compound & space group & system & method & remark & result \\
\hline
O$_2$SrZn & No. 123 & - & DFT-HSE06 & doubtful: it includes the strain energy of another functional's geometry & formation energy per atom -2.0 eV atom⁻¹ \\
MgCd2ZnS2O2 & Pm & - & DFT-PBEsol & - & polycrystalline P-wave velocity 4.813 km/s; polycrystalline shear wave velocity 2.035 km/s; Θ$_D$ (elastic) 262.8 K \\
ordered In$_{0.5}$Ga$_{0.5}$P$_{0.5}$Sb$_{0.5}$ & No. 17 & on the lattice of InGaPAs & DFT-r2SCAN & - & avg. NN distance r$_{NN}$ 2.428 angstrom; Sb-site bond length averaged over the 4 nearest neighbours 2.601 angstrom \\
Ag$_5$Pt & No. 65 & - & SevenNet-0 (machine-learned potential) & - & lowest optical phonon frequency at Γ (imaginary shown as negative) 83.00 1/cm \\
SrCaAg2 & Amm2 & - & vdW-DF-cx & doubtful: it includes the strain energy of another functional's geometry & formation energy per atom -0.3 eV atom⁻¹ \\
N$_2$TaV & No. 150 & - & SG4 & - & electronic density of states near the Fermi level (within about 0.4 eV) 0.285 states/eV per atom \\
Mg$_2$Na$_2$O$_7$Si$_2$ & No. 162 & - & MACE-MPA-0 (machine-learned potential) & - & C$_{44}$ 29.25 GPa; Voigt-Reuss-Hill Poisson ratio ν$_{VRH}$ 0.295; polycrystalline P-wave velocity 7.833 km/s; polycrystalline shear wave velocity 4.221 km/s; Θ$_D$ (elastic) 627.1 K \\
VS & Pnma & +1% biaxial strain in the (001) plane, other dimensions held & DFT-PBEsol & - & calculated bandgap energy 0.0 eV \\